When Ti2IrPd (space group P4/mmm) is calculated with r²SCAN, the net magnetization is 0.00 Bohr magnetons per atom. When Na3Ni(CO3)(PO4) (space group P21/m) is calculated with r2SCAN+U, the net magnetization is 0.00 Bohr magnetons per atom. We ran r²SCAN on LaScGa (space group Pnma) and found that its net magnetization is 0.00 Bohr magnetons per atom. When V12MnSi3 (space group Pmmm) is calculated with r²SCAN, the net magnetization is 0.06 Bohr magnetons per atom. When Sr2BiIrO6 (space group P2_1/c) is calculated with r²SCAN, the net magnetization is 0.00 Bohr magnetons per atom. When TlNpSnBr6 (space group P-31c) is calculated with r2SCAN+rVV10, the net magnetization is 0.44 Bohr magnetons per atom. When CsRuP4O12 (space group P2_1) is calculated with r²SCAN, the net magnetization is 0.06 Bohr magnetons per atom. We ran r²SCAN on CrFe2Pt (space group I-4m2) and found that its net magnetization is 0.69 Bohr magnetons per atom. When EuRhGeH (space group P4/nmm) is calculated with r²SCAN, the net magnetization is 1.71 Bohr magnetons per atom. When Li2CeLuF8 (space group I-4) is calculated with r2SCAN+U, the net magnetization is 0.08 Bohr magnetons per atom. When Tl2ScNpS4 (space group P2/m) is calculated with r2SCAN+rVV10, the net magnetization is 0.00 Bohr magnetons per atom. When Ti2MnFePt2Al2 (space group P-4m2) is calculated with r²SCAN, the net magnetization is 0.00 Bohr magnetons per atom.